First-principles data

crystal  space group  case  functional  remark  result
CaTiO3/CaHfO3 superlattice (perovskite structure, (110) orientation)  -  alternating 1 and 1 cation layers, stress-free, space group P21/c  DFT-LDA  not checked against measurements  calculated band gap Eg 3.33 eV
SiCl adsorbed on silicon-terminated Mo3Si(110) after deposition of 14.8 at./nm² of silicon  -  slab area 1.35 × 10⁻¹⁴ cm² per cell  r2SCAN+rVV10//rev-vdW-DF2  the same calculation in rev-vdW-DF2 missed its lab check on clean surfaces; the layer has a lower arrangement that the search missed; the clean surface was searched harder than the layer  shift in adsorption energy vs. the clean surface (positive if weaker) 0.51 eV
polar orthorhombic (Pca21) Hf0.5Zr0.5O2 with Ba on 3.12% of the cation sites and compensating vacancies on 1.56% of the O sites  -  epitaxial constraint: polar phase (111), biaxial strain -1%, orientation of lowest energy for this phase, 1 SQS, Zr16Hf15BaO63  GGA-PBEsol  not checked against measurements  energy above the polar Pca2_1 film 0.0 meV per formula unit
alpha-quartz germanium dioxide  -  substitutional B on the Ge site (BGe)  DD-RSH-CAM  this charge state isn't settled  nearest-neighbour B–O distance, charge state +1 1.31 Å; off-center distance of the B dopant, charge state +1 0.61 Å
beta-Ga2O3  C2/m  Be on Ga's site next to Sn on Ga's site, charge +1, spin 1/2, on the Ga site with 4 O at a mean 1.84 Å and the Ga site with 6 O at a mean 2.00 Å, about Cs symmetry, nucleus: O with 1 Be at 1.59 Å and 2 Ga at 1.83 to 1.94 Å, 2.68 Å from the atom with the most spin, mean of 2 alike  HSE06 hybrid DFT  -  ¹⁷O principal hyperfine coupling constant (smallest in magnitude) 1.08 MHz; principal component of A(¹⁷O) with the second-largest magnitude 1.24 MHz; principal component of A(¹⁷O) with the largest absolute value -11.8 MHz; A_iso^core(¹⁷O) 3.37 MHz
amorphous indium gallium oxide with an atomic In:Ga ratio of 2:1  -  O atom (bonded to 4 In; to 3 In without the defect; 3.80 Å from the defect) at an O vacancy with one H 2.6 Å away (charge -1; as H on metal; the missing O was bonded to 3 In and 1 Ga; the metals nearest to the vacant site are In at 1.7 Å, Ga at 2.2 Å, In at 2.2 Å, Ga at 2.5 Å and Ga at 3.5 Å)  r2SCAN meta-GGA  not checked against measurements; a learned potential made the glass; metals trap two of the electrons, and in HSE06 such forms are almost never as stable as charge +1; without the cell's charged background, about 0.2 eV higher per unit of positive charge; with the core hole its sign may differ  O 1s BE shift (initial state only) vs. mean O BE of the defect-free film -0.24 eV; initial-state O 1s core-level shift (CLS) from the same atom's binding energy in the pristine structure 0.36 eV
α-cristobalite SiO2(101) slab with single (Q3) silanols at a coverage of 4.9 nm⁻²  -  Sb atom (in I2Sb; bonded to 2 I, and to O of the surface) of the adsorbed product of the step O-H* + SbI3 → O-SbI2* + HI, adsorbate coverage of 0.61 per nm²  r2SCAN ΔSCF on r2SCAN+rVV10 geometries  its lab check passed, but had no case like this; its calibration, in a metal, may not carry over; the product may have lower forms; less sure, as electrons probably drifted into a level that the hole pulls down  Sb 3d5/2 binding energy (referenced to the vacuum level of the adsorbate-free surface, calibrated to one measured line) 536.22 eV
activated complex in the gas-phase protolytic reaction between SiHI(CH3)2 and HI that yields SiHI2CH3 and CH4  -  singlet-state reaction  ωB97X-D3(BJ)  -  r_H–C (forming bond) 1.22 Å; MBO(H···C) for the bond being formed 0.53
amorphous In-Ga-Zn oxide (In:Ga:Zn = 10:1:1)  -  O atom (bonded to 4 In; 2.87 Å from the defect) at an O vacancy with one H 2.5 Å away (charge -1; as H on metal; the missing O was bonded to 2 In and 1 Ga; the metals nearest to the vacant site are In at 1.4 Å, Ga at 1.6 Å, In at 2.2 Å, In at 3.2 Å and In at 3.5 Å)  r2SCAN meta-GGA  such values missed their lab check; a learned potential made the glass; metals trap two of the electrons, and in HSE06 such forms are almost never as stable as charge +1  ¹⁷O QCC (C_Q) 2.72 MHz; electric field gradient asymmetry parameter 0.71
molybdenum  Im-3m  S interstitial at a ⟨100⟩ edge dislocation, b = ⟨100⟩, ξ ∥ ⟨011⟩, (011) glide plane, defect repeated periodically every 8.9 Å along the line  RPBE on PBEsol geometries  the same calculation in r2SCAN missed its lab check in other metals  defect–dislocation binding energy, positive for attraction 5.77 eV
hexagonal lanthanum oxide  P-3m1  substitutional Sb on the La site (SbLa), total magnetization (μB): 1 for q = -1, 0 for q = -2, metastable minimum for q = -2  DD-r2SCAN  one charge is never the lowest (negative U); such barriers missed their lab check, and real ones can be far lower  classical thermal barrier for electron capture from the 1D configuration-coordinate model, starting charge state -1 0.03 eV; Marcus barrier for electron capture in charge state -1 0.05 eV
bare, unpassivated (10-10) GaN  -  C atom (in C5HF6O2; bonded to O and 2 C) of reacted hexafluoroacetylacetone (enol) (split into C5HF6O2 (on Ga and N) and H (on N)), adsorbate coverage of 1.01 per nm²  r2SCAN ΔSCF on r2SCAN+rVV10 geometries  its lab check passed, but had no case like this; other products may be lower  C 1s binding energy (referenced to the vacuum level of the adsorbate-free surface, calibrated to one measured line) 291.77 eV
one Cs atom on free-standing single-layer h-BN with a tetravacancy (one N and its three neighbours) having 6 H-terminated rim atoms, one H each  -  -  HSE06+rVV10 on r2SCAN+rVV10 geometries  the same calculation in r2SCAN+rVV10 missed its lab check  adsorption energy at the most stable site, relative to the isolated atom (positive = bound) 0.35 eV; ETS (through-sheet penetration, free atom = 0) 2.38 eV; ΔE_min (ref. adatom on pristine sheet) -0.07 eV; transition-state energy for passing through the sheet, relative to an adatom on the pristine sheet 2.66 eV
an extra V atom in amorphous Si3N4  -  charge +2, Fermi level at mid-gap, mean over cells' lowest sites  r2SCAN meta-GGA  not checked against measurements; a learned potential made the glass; the guest binds to a flaw of the glass in some cells  solution energy relative to bulk V 0.92 eV; solution energy relative to a free vanadium atom -3.73 eV
borophosphosilicate glass with three B and two P to 14 Si (modelled as Si28B6P4O75)  -  reaction Si-O + HCl → Si-Cl + H-O of one molecule with one Si-O bond, at one 1.61 Å bond picked as typical, with the attacked Si bonded to 4 O, and the leaving O to 2 Si at an angle of 147° to the bond  PBE0-D3(BJ) on r2SCAN+rVV10 geometries  the glass is a bond-switching model  calculated Γ-point band gap of the cell before the molecule is introduced 7.63 eV; calculated zone-center band gap of the supercell with the intact molecule next to the reaction site 7.72 eV; calculated supercell band gap at Γ in the product state 7.58 eV
SiH2I2 on the Sc/Si-terminated ScSi(010) surface (c < a < b setting)  -  -  detailed balance with unit sticking on rev-vdW-DF2  this method missed its lab check on binding energies; an adsorbate has partly split; some starts fell apart, so it may be short-lived  common logarithm of the desorption rate coefficient k_des in s⁻¹ at 200 °C -17.4; common logarithm of the desorption rate coefficient k_des in s⁻¹ at 300 °C -11.5; common logarithm of the desorption rate coefficient k_des in s⁻¹ at 400 °C -7.4
Ge(100)-(2×1) with 0.5 ML OH and 0.5 ML H (one of each on every dimer, OH all on one side of the row)  -  band of the Ge-O stretch of OH bonded to Ge (3 modes per cell) at the reacting site after the step O-H* + SiMe3(NMe2) → O-SiMe3* + HNMe2, computational cell 1.3 nm² in area  r2SCAN+rVV10  the product may have lower forms  mean harmonic wavenumber weighted by IR intensity 654 1/cm; harmonic frequency with H replaced by D 642 1/cm
reaction Co(CH2CHCH2)(CO)3(g) + 2 SiH2Cl2(g) → CoSi2(s) + 3/2 C2H2(g) + 3 CO(g) + H2(g) + 4 HCl(g)  -  -  optB88-vdW//rev-vdW-DF2  this method missed its lab check, putting depositions too far uphill  electronic energy of reaction 7.63 eV; free energy change of the reaction at 200 °C, 1 bar of each gas 2.94 eV; free energy change of the reaction at 300 °C, 1 bar of each gas 2.09 eV; free energy change of the reaction at 400 °C, 1 bar of each gas 1.22 eV
m-hafnium oxide  -  Y-vacancy pair (YHf–VO), most stable configuration of each charge state  r2SCAN meta-GGA  the supercell may bias an open shell's anisotropy; not checked against measurements  slope of the defect formation energy versus biaxial strain in the (001) plane (tensile positive) for charge state 0 -56 meV/%; strain derivative of the defect formation energy under uniaxial tension along [100], charge state 0 -34 meV/%
HfSiO4 glass  -  reaction Hf-O + CH3OH → Hf-OCH3 + H-O of one molecule with one Hf-O bond, lowest-lying among such bonds considered  r2SCAN+rVV10  barely checked against measurements; a learned potential made the glass; probably about 0.2 eV too low, to judge by coupled cluster on molecules; the search is unsure in glasses with a metal  barrier height ΔE‡ relative to the infinitely separated molecule and glass -0.70 eV
V_O + N near the interface of a-ZrO2 on a-Al2O3  -  0.1 Å into the a-Al2O3 from interface 1  HSE06 hybrid DFT  one site in one model; this method missed its lab check  isotropic hyperfine coupling constant A_iso of the 14N nucleus with the most spin density, charge state +3 25.0 MHz
In on Si's site near the interface of pseudomorphic Si0.75Ge0.25 on Si(001)  -  2.0 Å from interface 1 into the Si, bonded to 4 Si atoms  HSE06 hybrid DFT  one site in one model; shallow levels aren't counted  defect charge q stable over the whole Si0.75Ge0.25 bandgap -1 e
the aqueous cleavage of the Al-N bond of AlCl2(H2O)-NHAl(OH)2(H2O) (a cluster model of AlN) by water  -  3 further explicit waters, in pure water, hydrolysis  ωB97M-V/SMD//B3LYP-D4  this method missed its lab check; the metal has fewer neighbors than in many solids, so may react far more easily than its film; the metal may hold too few waters; ωB97M-V's barriers on metals are below measured ones; forms with a further bridge, which can be much lower, were left out  gas-phase electronic contribution to the activation free energy at 25 °C 89.0 kJ/mol; continuum solvation contribution to the Gibbs energy of activation at 25 °C -18.1 kJ/mol; zero-point energy contribution to the Gibbs free energy of activation at 25 °C -8.4 kJ/mol; thermal enthalpy part of the Gibbs energy barrier at 25 °C 0.0 kJ/mol; −TΔS contribution to ΔG‡ at 25 °C -0.3 kJ/mol
TiN(111), with a full layer of NH in the places of the next N  -  Ti atom (in F3Ti; bonded to 3 F, and to N of the surface) of the adsorbed product of the step N-H* + TiF4 → N-TiF3* + HF, coverage 1.08 per nm²  PBEsol ΔSCF on r2SCAN+rVV10 geometries  its lab check passed, but had no case like this; an idealized termination; the product may have lower forms; less sure for a transition metal in a compound  titanium 2p3/2 core-electron binding energy shift (ΔCEBE) from the same level in the substrate 1.46 eV